α-Sr2V2O7 (space group P-1) / DFT-r2SCAN / ρ: 4.04 g/cc / ΔE vs. competing phases: -33 meV per atom / cohesion energy: 6.02 eV atom⁻¹
U6PtSr5Ba12O36 (space group P-1) / DFT-HSE06 / ρ: 6.97 g/cc / ΔE vs. competing phases: 28 meV per atom
PtNi2Hf (space group P4/mmm) / DFT-r2SCAN / ρ: 14.73 g/cc / ΔE vs. competing phases: 7 meV per atom / cohesion energy: 6.08 eV atom⁻¹ / N(E_F): 0.18 per eV per atom
NbAu2AgTe4 (space group P-42m) / r2SCAN+rVV10 / ρ: 7.51 g/cc / ΔE vs. competing phases: 12 meV per atom / cohesion energy: 3.66 eV atom⁻¹
Tl2ThLi (space group Fm-3m) / BEEF-vdW / ρ: 9.85 g/cc / N(E_F): 0.73 per eV per atom
SnBa6O2 (space group C2/m) / r2SCAN+rVV10 / ρ: 4.39 g/cc / ΔE vs. competing phases: 110 meV per atom / cohesion energy: 3.95 eV atom⁻¹ / N(E_F): 0.38 per eV per atom
MnNa2TeO6 (space group P-31c) / r2SCAN+rVV10 / ρ: 4.60 g/cc / ΔE vs. competing phases: -63 meV per atom / cohesion energy: 4.34 eV atom⁻¹
CoMgP (space group Pnma) / DFT-r2SCAN / ρ: 4.87 g/cc / cohesion energy: 3.84 eV atom⁻¹ / N(E_F): 0.419 per eV per atom